Calculated properties

- bare TiN (100) substrate, N atom (bonded to 2 C and Si, and to Ti of the surface) of intact adsorbed SiH3(NMe2), at a coverage of 0.86/nm²: r2SCAN ΔSCF on r2SCAN+rVV10 geometries (remark: its lab check passed, but had no case like this; the hole is probably overscreened in this small cell) N 1s core-level binding energy (CLBE, Fermi-level reference, aligned to one measured peak) 399.85 eV, N 1s chemical shift referenced to the substrate's own N 1s line 2.63 eV, final-state contribution to the N 1s core-level shift relative to the substrate peak 1.40 eV
- pristine (001) facet of C54-type TiSi2, N atom (bonded to 2 C and Zr, and to Ti of the surface; one of 3 alike) of intact adsorbed Zr(NMe2)4, at a coverage of 0.64/nm²: r2SCAN ΔSCF on r2SCAN+rVV10 geometries (remark: its lab check passed, but had no case like this; the thin slab distorts; the surface is metastable, as it has a lower form; a bond of the surface opens) N 1s core-level binding energy (CLBE, Fermi-level reference, aligned to one measured peak) 398.75 eV
- bare AlN (10-10) substrate, surface N atom (bonded to 3 Al, and to Si of the adsorbate; 0.2 Å above the adsorbate-free surface's top heavy atom) beside reacted SiH2I2 (split into H2ISi (on Al and N) and I (on Al)), at a coverage of 1.08/nm²: r2SCAN ΔSCF on r2SCAN+rVV10 geometries (remark: its lab check passed, but had no case like this; other products may be lower) BE(N 1s) relative to E_vac of the surface prior to adsorption (single-line experimental calibration) 402.36 eV, N 1s chemical shift referenced to the substrate's own N 1s line 1.25 eV, initial-state part of BE(N 1s) − BE(substrate N 1s) 1.15 eV, final-state contribution to the N 1s core-level shift relative to the substrate peak 0.10 eV
- α-cristobalite SiO2(101) with 4.9 single silanols per nm², N atom (in C5H15N2O3Sn; bonded to 2 C and Sn; accepting an H bond from O; one of 2 alike) of the adsorbed product of the step O-SnMe(NMe2)2* + O3 → O-Sn(NMe2)2(OOOMe)* (earlier: SnMe(NMe2)3 binds at O-H and loses NMe2 as HNMe2), coverage 0.61 per nm²: r2SCAN ΔSCF on r2SCAN+rVV10 geometries (remark: its lab check passed, but had no case like this; the product may have lower forms) BE(N 1s) relative to E_vac of the surface prior to adsorption (single-line experimental calibration) 404.56 eV
- a-HfO2 between two TaN(001) contacts (4.8 extra O/nm²), N atom (bonded to 5 Ta at 2.18 to 2.29 Å; 3.2 Å from the defect's centre; in the electrode's outer plane) at N on O's site (2.1 Å into the amorphous HfO2 from the electrode's outer plane) in a stack: LAK ΔSCF on r2SCAN geometries (remark: atoms' shifts narrowly missed their lab check; one small model of the interface; the stack has a lower, rebuilt form; includes a wider rearrangement of the stack) N 1s XPS peak position in binding energy (E_F = 0, calibrated to one measured peak) 397.78 eV, N 1s XPS chemical shift from the mean line of the electrode interior in the defect-free stack -0.19 eV
- Mo(110)-(2×1)-O (θ = 1/2, 3-fold hollow sites), N atom (in C12H30HfN3; bonded to 2 C and Hf; one of 3 alike) of reacted Hf(NEt2)4 (split into C12H30HfN3 (on O) and C4H10N (on Mo)), at a coverage of 0.55/nm²: PBEsol ΔSCF on r2SCAN+rVV10 geometries (remark: its lab check passed, but had no case like this; other products may be lower) N 1s core-level binding energy (CLBE, Fermi-level reference, aligned to one measured peak) 397.63 eV
- (-111) face of monoclinic-phase HfO2 hydroxylated to 2.3 terminal and 2.3 bridging OH nm⁻² with 2.3 coadsorbed H2O nm⁻², N atom (in C12H33HfN4; bonded to 2 C and Hf, and to Hf of the surface) of reacted Hf(NEtMe)4 (turned into C12H33HfN4 (with H from the slab, on Hf and O)), at a coverage of 0.76/nm²: PBEsol ΔSCF on r2SCAN+rVV10 geometries (remark: its lab check passed, but had no case like this; other products may be lower) BE(N 1s) relative to E_vac of the surface prior to adsorption (single-line experimental calibration) 402.73 eV
- clean (100) surface of silicon with p(2×2) ordering of buckled dimers, N atom (in C8H21N2Si; bonded to H, C and Si, and to Si of the surface) of reacted SiH2(NHtBu)2 (split into C8H21N2Si (on Si) and H (on Si)), at a coverage of 0.42/nm²: PBEsol ΔSCF on r2SCAN+rVV10 geometries (remark: its lab check passed, but had no case like this; other products may be lower) BE(N 1s) relative to E_vac of the surface prior to adsorption (single-line experimental calibration) 404.68 eV
- bare GaAs (110) substrate, N atom (bonded to 2 C and Zr; one of 2 alike) of intact adsorbed Zr(NMe2)4, at a coverage of 0.74/nm²: r2SCAN ΔSCF on r2SCAN+rVV10 geometries (remark: its lab check passed, but had no case like this) BE(N 1s) relative to E_vac of the surface prior to adsorption (single-line experimental calibration) 403.20 eV
- hydroxylated hexagonal La2O3(0001) (10.0 OH/nm²), N atom (in C6H16N2Zr; bonded to 2 C and Zr; accepting an H bond from O; one of 2 alike) of the adsorbed product of the step O-H* + O-Zr(NEtMe)3* → (O)2Zr(NEtMe)2* + HNEtMe (earlier: Zr(NEtMe)4 binds at O-H and loses NEtMe as HNEtMe), at a coverage of 0.83/nm²: HSE06 ΔSCF on r2SCAN+rVV10 geometries (remark: its lab check passed, but had no case like this; one of several forms of this termination; the surface is metastable, as it has a lower form; the product may have lower forms; a little less sure, as it converged slowly) BE(N 1s) relative to E_vac of the surface prior to adsorption (single-line experimental calibration) 400.82 eV
- Si3N4(0001) (β phase, NH2: 6.0 nm⁻², NH: 6.0 nm⁻²), N atom (in Cl5H5HfN3Si2; bonded to 2 H and Hf; accepting an H bond from N) of the adsorbed product of the step Hf-N-H* + Si2Cl6 → Hf-N-Si(SiCl3)Cl2* + HCl (earlier: HfCl4 binds at N-H and loses Cl as HCl, then NH3 replaces the grafted group's Cl with NH2, releasing HCl (three times); SiCl3 = trichlorosilyl), at a coverage of 0.67/nm²: r2SCAN ΔSCF on r2SCAN+rVV10 geometries (remark: its lab check passed, but had no case like this; the product may have lower forms) BE(N 1s) relative to E_vac of the surface prior to adsorption (single-line experimental calibration) 401.26 eV, N 1s chemical shift referenced to the substrate's own N 1s line 0.84 eV, initial-state part of BE(N 1s) − BE(substrate N 1s) 0.19 eV, final-state contribution to the N 1s core-level shift relative to the substrate peak 0.65 eV
- clean (110) face of SnO2 in the rutile structure, N atom (in C2H6N; bonded to 2 C, and to Sn of the surface) of reacted HfCp(NMe2)3 (split into C9H17HfN2 (on O) and C2H6N (on Sn)), at a coverage of 0.78/nm²: HSE06 ΔSCF on r2SCAN+rVV10 geometries (remark: its lab check passed, but had no case like this; other products may be lower) BE(N 1s) relative to E_vac of the surface prior to adsorption (single-line experimental calibration) 403.65 eV
- clean (100) surface of germanium with p(2×2) ordering of buckled dimers, N atom (in C2H6N; bonded to 2 C, and to Ge of the surface) of the adsorbed product of the step Ti(NMe2)4 → Ti(NMe2)3* + NMe2*, at a coverage of 0.78/nm²: HSE06 ΔSCF on r2SCAN+rVV10 geometries (remark: its lab check passed, but had no case like this; the product may have lower forms) BE(N 1s) relative to E_vac of the surface prior to adsorption (single-line experimental calibration) 402.55 eV
- hydroxylated wurtzite ZnO(0001) surface with 5.6 OH per nm² in bridge sites, N atom (bonded to 2 C, and to Zn of the surface) of intact adsorbed pyridine, at a coverage of 0.92/nm²: PBEsol ΔSCF on r2SCAN+rVV10 geometries (remark: the slab has an unscreened polarization field; the slab's own field lowers the top's lines by roughly 0.2 eV against the substrate's; a bond of the surface opens; less sure, as electrons probably drifted into a level that the hole pulls down) BE(N 1s) relative to E_vac of the surface prior to adsorption (single-line experimental calibration) 403.64 eV
- clean (010)-oriented NiSi surface (Pnma convention, b shorter than a and c), N atom (bonded to 2 C and Hf, and to Si of the surface; one of 2 alike) of intact adsorbed Hf(NMe2)4, at a coverage of 0.44/nm²: RPBE ΔSCF on r2SCAN+rVV10 geometries (remark: its lab check passed, but had no case like this; the thin slab distorts; the surface is metastable, as it has a lower form; partly dissociated, with a bond stretched by over 18%) N 1s core-level binding energy (CLBE, Fermi-level reference, aligned to one measured peak) 399.05 eV
- HfO2/SiO2/Si0.75Ge0.25(001) (channel strained to Si), added N atom (bonded to 3 Si at 1.81 to 1.84 Å; 2.6 Å into the Si0.75Ge0.25 from the Si0.75Ge0.25/SiO2 interface at the channel's upper face) at N on Si's site with added H (charge 0; 3.2 Å into the Si0.75Ge0.25 from the Si0.75Ge0.25/SiO2 interface at the channel's upper face) in a stack: r2SCAN ΔSCF on HSE06 geometries (remark: atoms' shifts narrowly missed their lab check; one small model of the interface; the alloy is an ordered stand-in) N 1s core-level energy below the Si0.75Ge0.25 valence band maximum, with one-point calibration to experiment 397.64 eV
- clean Cu(111), N atom (bonded to C and W) of intact adsorbed W(NtBu)2(NMe2)2, at a coverage of 0.67/nm²: r2SCAN ΔSCF on r2SCAN+rVV10 geometries (remark: its lab check passed, but had no case like this; a charge-transfer final state, so the main line may lie higher) N 1s core-level binding energy (CLBE, Fermi-level reference, aligned to one measured peak) 397.31 eV
- chlorine-passivated α-Al2O3(0001), 5.1 terminal Cl + 5.1 bridging OH per nm², N atom (in C4H13N2Si; bonded to 2 C and Si, and to Al of the surface) of the adsorbed product of the step O-H* + SiH(NMe2)3 → O-SiH(NMe2)2* + HNMe2, at a coverage of 0.73/nm²: r2SCAN ΔSCF on r2SCAN+rVV10 geometries (remark: its lab check passed, but had no case like this; the product may have lower forms) BE(N 1s) relative to E_vac of the surface prior to adsorption (single-line experimental calibration) 406.72 eV
- adsorbate-free In2O3(111) in the bixbyite structure, N atom (bonded to 2 C and Hf, and to In of the surface; one of 2 alike) of intact adsorbed Hf(NMe2)4, at a coverage of 0.56/nm²: r2SCAN ΔSCF on r2SCAN+rVV10 geometries (remark: its lab check passed, but had no case like this) BE(N 1s) relative to E_vac of the surface prior to adsorption (single-line experimental calibration) 403.71 eV
- hydroxylated β-Ga2O3(010) (5.8 terminal OH/nm², 5.8 bridging OH/nm²), N atom (in H3N2; bonded to 2 H and N; accepting an H bond from O, donating an H bond to O) of the adsorbed product of the step OH* + N2H4 → NHNH2* + H2O, at a coverage of 0.73/nm²: r2SCAN ΔSCF on r2SCAN+rVV10 geometries (remark: its lab check passed, but had no case like this; the product may have lower forms) BE(N 1s) relative to E_vac of the surface prior to adsorption (single-line experimental calibration) 404.70 eV
- clean anatase TiO2(101), N atom (in C8H24N4Ta; bonded to 2 C and Ta) of the adsorbed product of the step Ta(NMe2)5 → Ta(NMe2)4* + NMe2*, at a coverage of 0.86/nm²: HSE06 ΔSCF on r2SCAN+rVV10 geometries (remark: its lab check passed, but had no case like this; the product may have lower forms) BE(N 1s) relative to E_vac of the surface prior to adsorption (single-line experimental calibration) 403.99 eV
- SiO2 on the {0001} faces of 4H-SiC (structural model 4), added N atom (bonded to 2 H at 1.01 Å and 1 C at 1.43 Å; 0.6 Å into the amorphous SiO2 from the interface at the Si face (0001) of 4H-SiC) at a regular C-C bond with added NH (charge 0; 0.1 Å into the 4H-SiC from the interface at the Si face (0001) of 4H-SiC) in a stack: PBEsol ΔSCF on HSE06 geometries (remark: atoms' shifts narrowly missed their lab check; one small model of the interface; a bond of the stack has broken; the named bond stays whole, and another breaks) N 1s BE (vs. 4H-SiC VBM, calibrated to one measured line) 397.34 eV
- W(110)-(2×1)-O (θ = 1/2, 3-fold hollow sites), N atom (in C2H6N; bonded to 2 C, and to 2 W of the surface) of the adsorbed product of the step Hf(NMe2)4 → Hf(NMe2)3* + NMe2*, at a coverage of 0.88/nm²: r2SCAN ΔSCF on r2SCAN+rVV10 geometries (remark: its lab check passed, but had no case like this; the product may have lower forms) N 1s core-level binding energy (CLBE, Fermi-level reference, aligned to one measured peak) 398.47 eV
- clean Al(111), N atom (bonded to 2 C and Sn; one of 2 alike) of intact adsorbed Sn(NMe2)4, at a coverage of 0.91/nm²: PBEsol ΔSCF on r2SCAN+rVV10 geometries (remark: its lab check passed, but had no case like this; partly dissociated, with a bond stretched by over 18%; at best metastable, as a reacted form is lower; a charge-transfer final state, so the main line may lie higher) N 1s core-level binding energy (CLBE, Fermi-level reference, aligned to one measured peak) 397.83 eV
- bare Cu2O (111) substrate, N atom (bonded to 2 C and Hf, and to Cu of the surface; one of 2 alike) of intact adsorbed HfCp(NMe2)3, at a coverage of 0.81/nm²: r2SCAN ΔSCF on r2SCAN+rVV10 geometries (remark: its lab check passed, but had no case like this; another termination may be more stable; the surface is metastable, as it has a lower form; partly dissociated, with a bond stretched by over 18%) BE(N 1s) relative to E_vac of the surface prior to adsorption (single-line experimental calibration) 403.22 eV
- monoclinic ZrO2(010) between TiN(001) electrodes with 5.5 more O per nm², N atom (bonded to 1 C at 1.32 Å and 5 Ti at 2.26 to 2.46 Å; bonded to the added C; in the electrode's outer plane) at interstitial C (1.3 Å outside the electrode's outer plane) in a stack: PBEsol ΔSCF on r2SCAN geometries (remark: atoms' shifts narrowly missed their lab check; one small model of the interface) N 1s XPS peak position in binding energy (E_F = 0, calibrated to one measured peak) 398.08 eV, N 1s XPS chemical shift from the mean line of the electrode interior in the defect-free stack 0.68 eV, initial-state term of the N 1s XPS chemical shift, measured from the mean peak position within the electrode of the model without the defect 0.10 eV, screening contribution to the N 1s binding-energy shift, referenced to the average inside the electrode of the defect-free stack 0.58 eV
- Ru(0001) surface with a 1/4 ML p(2×2) oxygen adlayer in hcp hollow sites, N atom (bonded to 2 C and Si, and to Ru of the surface) of intact adsorbed SiH2(NEt2)2, at a coverage of 0.57/nm²: RPBE ΔSCF on r2SCAN+rVV10 geometries (remark: its lab check passed, but had no case like this; partly dissociated, with a bond stretched by over 18%; at best metastable, as a reacted form is lower; a bond of the surface opens) N 1s core-level binding energy (CLBE, Fermi-level reference, aligned to one measured peak) 398.58 eV
- a-Si2N2O whose surface holds 1.7 NH2, 3.4 OH and 3.4 NH per nm², surface N atom (bonded to 2 H and Si, and to C of the adsorbate; donating an H bond to N; 0.5 Å below the adsorbate-free surface's top heavy atom) beside intact adsorbed hexafluoroacetylacetone (enol), at a coverage of 0.85/nm²: PBEsol ΔSCF on r2SCAN+rVV10 geometries (remark: its lab check passed, but had no case like this; one small patch, and a learned potential made the glass; the surface is metastable, as it has a lower form; at best metastable, as a reacted form is lower) BE(N 1s) relative to E_vac of the surface prior to adsorption (single-line experimental calibration) 405.59 eV, N 1s chemical shift referenced to the substrate's own N 1s line 3.30 eV
- a-SiO2/a-InGaZnO4 stack (model 2), added N atom (bonded to 1 Ga at 1.91 Å, 2 Zn at 1.93 to 2.02 Å and 1 In at 2.09 Å; 2.2 Å into the amorphous InGaZnO4 from the interface) at an O vacancy with 2 N in place of 2 O beside it (charge 0; 1.3 Å into the amorphous InGaZnO4 from the interface) in a stack: HSE06 ΔSCF (remark: atoms' shifts narrowly missed their lab check; one small model of the interface; includes a wider rearrangement of the stack; atoms move off their sites) N 1s BE vs. amorphous InGaZnO4 VBM (calibrated to one measured line) 394.50 eV
- a-InGaZnO4 with OH coverage of 6.9 nm⁻², N atom (bonded to H, C and Si) of intact adsorbed SiH2(NHtBu)2, at a coverage of 0.43/nm²: r2SCAN ΔSCF on r2SCAN+rVV10 geometries (remark: its lab check passed, but had no case like this; one small patch, and a learned potential made the glass; the surface is metastable, as it has a lower form; a bond of the surface opens) BE(N 1s) relative to E_vac of the surface prior to adsorption (single-line experimental calibration) 402.45 eV
- OH/H-terminated Si0.5Ge0.5(100) (OH on Si and H on Ge of each dimer, alternating sides along the row), N atom (in C8H25N4Zr; bonded to 2 C and Zr; one of 3 alike) of reacted Zr(NMe2)4 (turned into C8H25N4Zr (with H from the slab, on O)), at a coverage of 0.82/nm²: PBEsol ΔSCF on r2SCAN+rVV10 geometries (remark: its lab check passed, but had no case like this; one random arrangement of the alloy; other products may be lower) BE(N 1s) relative to E_vac of the surface prior to adsorption (single-line experimental calibration) 402.24 eV
- nitrided SiO2 on (001) silicon, added N atom (bonded to 3 Si at 1.70 to 1.93 Å; 0.6 Å into the Si from the interface) at a regular Si-Si bond with added N (charge -1; 1.0 Å into the Si from the interface) in a stack: HSE06 ΔSCF (remark: atoms' shifts narrowly missed their lab check; one small model of the interface) N 1s BE (vs. Si VBM, calibrated to one measured peak) 395.56 eV